With LDA, we obtain for orthorhombic InYAl₂N₄ (indium yttrium aluminum nitride) in Pmm2 an electron band mass of 0.13 mₑ.